{"compound": "monoclinic ZrVS4", "space_group": "Pc", "method": "OFR2", "net magnetic moment μ [μ_B/atom]": 0.17}
{"compound": "hexagonal Nb2Mn3Al(10-10) surface", "space_group": "P63/mmc", "system": "film thickness 8.3 Å", "method": "HSE06", "remark": "doubtful: it includes the strain energy of another functional's geometry", "surface energy σ [J/m²]": 2.39}